Simulation summary

| Formula | Space group | System | expt. | Theory | Remark | Defect formation enthalpy ΔH_f [eV] |
|---|---|---|---|---|---|---|
| KScSeTe | R3m | neutral Te vacancy, 28-atom cell, from the pure elements | - | MS1 | doubtful: it includes the strain energy of another functional's geometry | 3.59 |
| MoCo2Al | Fm-3m | neutral molybdenum antisite on the cobalt site (Mo_Co), 32-atom supercell, elemental reference states | - | DFT-r2SCAN | doubtful: it includes the strain energy of another functional's geometry | 0.96 |
| FrRb2Au3 | P4/mmm | neutral Au vacancy (next to 6 Au and 8 Rb), 24-atom cell, from the pure elements | - | DFT-r2SCAN | - | 0.38 |
| V4W3Mn | P4/mmm | neutral tungsten-site vacancy (v_W) (8-fold site), 32-atom supercell, elemental reference states | - | SOGGA11 | doubtful: it includes the strain energy of another functional's geometry | 2.48 |
| In2Ga3PAs4 | Cm | neutral indium-site vacancy (V_In), 30-atom supercell, elemental reference states | - | DFT-HSE06 | doubtful: it includes the strain energy of another functional's geometry | 4.33 |
| Au8Ag3Ga2 | Cmmm | neutral silver antisite on the gold site (Ag_Au) (9-fold site), 26-atom supercell, elemental reference states | - | r2SCAN+SOC | - | 0.25 |
| Ag2Cu | P4/mmm | neutral He interstitial, 24-atom cell, Ag-rich | - | PET-OMat-S (machine-learned potential) | - | 1.75 |
| TaW4Mo | P-3m1 | neutral tungsten-site vacancy (V_W) (next to 3 Ta and 5 W), 36-atom supercell, elemental reference states | - | DFT-HSE06 | doubtful: it includes the strain energy of another functional's geometry | 4.14 |
| Sc3Ru4Si | P4/mmm | neutral ruthenium antisite on the silicon site (Ru_Si), 32-atom supercell, elemental reference states | - | SOGGA | doubtful: it includes the strain energy of another functional's geometry | 2.54 |
| HfTiInAl | P4mm | neutral indium-site vacancy (V_In), 32-atom supercell, elemental reference states | - | r2SCAN+SOC | doubtful: it includes the strain energy of another functional's geometry | 2.28 |
| Hf2Ta2C3 | P-1 | neutral Hf interstitial, 35-atom cell, from the pure elements | - | DFT-PBEsol | doubtful: it relaxed to a cell whose proportions differ from the given one's by over 8% | 7.86 |
| W5Mo3 | P4/mmm | neutral W vacancy (site 2 of 3), 32-atom cell, Mo-rich | - | DFT-PBEsol | - | 3.41 |
| TaPt2S3Se3 | P3m1 | neutral sulfur antisite on the selenium site (S_Se) (site 2 of 3), 36-atom supercell, elemental reference states | - | SevenNet-0 (machine-learned potential) | doubtful: it includes the strain energy of another functional's geometry | -0.33 |
| LaCu4Ga6 | P-6m2 | neutral lanthanum antisite on the copper site (La_Cu) (8-fold site), 33-atom supercell, elemental reference states | - | PET-OMat-S (machine-learned potential) | - | 1.78 |
| CdSnZnO3 | P21/m | neutral zinc antisite on the cadmium site (Zn_Cd), 24-atom supercell, elemental reference states | - | MACE-MPA-0+D3(BJ) (machine-learned potential) | doubtful: it relaxed to a cell whose proportions differ from the given one's by over 8% | 0.06 |
| Sr2PbGe2 | Cmmm | neutral oxygen in an interstitial position (O_i), 30-atom supercell, elemental reference states | - | DFT-HSE06 | doubtful: it includes the strain energy of another functional's geometry | -2.61 |
| Y4Rh3Pd | P4/mmm | neutral rhodium-site vacancy (V_Rh) (site 2 of 3), 32-atom supercell, elemental reference states | - | PET-MAD-S 1.6 (machine-learned potential) | - | 1.85 |
| Sc4FeRh3 | I4/mmm | neutral Sc-on-Rh antisite (site 2 of 2), 32-atom cell, from the pure elements | - | PET-MAD-S 1.6 (machine-learned potential) | - | 2.95 |
| Cd7S5Se2 | I-4m2 | neutral sulfur-site vacancy (V_S) (site 2 of 3), 28-atom supercell, elemental reference states | - | DFT-HSE06 | - | 2.98 |
| Rh2Pt3 | I4/mmm | neutral platinum-site vacancy (V_Pt) (next to 4 Pt and 8 Rh), 45-atom cell, Rh-rich growth conditions | - | r2SCAN+SOC | - | 1.29 |
| SrCaGa4O8 | Imm2 | neutral oxygen-site vacancy (V_O) (site 2 of 3), 28-atom supercell, elemental reference states | - | DFT (LDA) | doubtful: it includes the strain energy of another functional's geometry | 4.32 |
| Sn2Se3 | R-3m | neutral tin interstitial (Sn_i), 35-atom cell, Sn-rich growth conditions | - | DFT (LDA) | doubtful: it includes the strain energy of another functional's geometry | 0.51 |
| SrNi2Si2N | I4/mmm | neutral Ni vacancy, 30-atom cell, from the pure elements | - | DFT-r2SCAN | - | 2.09 |
| Ti10ZnSb5 | C2 | neutral titanium antisite on the antimony site (Ti_Sb) (next to 10 Ti), 32-atom supercell, elemental reference states | - | DFT (LDA) | doubtful: it includes the strain energy of another functional's geometry | 2.06 |
| K2Pb2AsSb | P3m1 | neutral antimony interstitial (Sb_i), 24-atom supercell, elemental reference states | - | LAK | doubtful: it includes the strain energy of another functional's geometry | 2.33 |
| AuAg2In | I4/mmm | neutral silver-site vacancy (V_Ag), 36-atom supercell, elemental reference states | - | DFT-PBEsol | - | 0.55 |
| MnB2TiO6 | R-3 | neutral lithium in an interstitial position (Li_i), 40-atom supercell, elemental reference states | - | DFT-r2SCAN | doubtful: the run may have ended in a false, metastable or unconverged electronic or spin state | 0.14 |
| γ-Ni | - | neutral nickel vacancy (V_Ni), 27-atom supercell, elemental reference states | Ni (fcc, Fm-3m): vacancy formation energy 1.7 eV | MACE-MPA-0 (machine-learned potential) | - | 1.58 |
| Zn3STe2 | C222 | neutral zinc interstitial (Zn_i), 24-atom supercell, elemental reference states | - | DFT-HSE06 | - | 1.90 |
| In9Sn2Bi | P4/mmm | neutral tin antisite on the indium site (Sn_In) (site 3 of 4), 24-atom supercell, elemental reference states | - | DFT-HSE06 | doubtful: it includes the strain energy of another functional's geometry | 0.15 |
| MoRu7Co2 | Cm | neutral Co vacancy (site 1 of 2), 30-atom cell, from the pure elements | - | SevenNet-0 (machine-learned potential) | - | 1.41 |
| In2Al3P2As3 | C2 | neutral arsenic antisite on the aluminum site (As_Al) (site 2 of 2), 30-atom supercell, elemental reference states | - | GAM | doubtful: it includes the strain energy of another functional's geometry | 1.34 |